Simulation summary

Q: What does RPBE on r²SCAN geometries give for antimony interstitial in amorphous Ti₃₇Al₂₇C₃₆ (seeded in the largest open-volume sites and relaxed, site-averaged) (remark: the same calculation in r2SCAN missed its lab check; a learned potential made the glass; other atoms move most in some hops; single hops understate the barrier to diffusion)?
A: The barrier of the easiest single hop is 1.66 eV.

Q: What does r²SCAN on r²SCAN+rVV10 geometries give for an O atom (bonded to H and C, and to Hf of the surface; donating an H bond to O) of intact adsorbed iPrOH on fluorinated monoclinic HfO2(001), with 7.6 bridging F per nm² (coverage 0.95 per nm²) (remark: one of several forms of this termination; the surface is metastable, as it has a lower form)?
A: The Bader charge of O (ground state) is -1.25 e, the Bader charge of O (with the core hole, counting its charge) is -0.95 e and the adsorbate's gain of Bader electrons with the core hole (which overstates the charge transfer) is 0.17.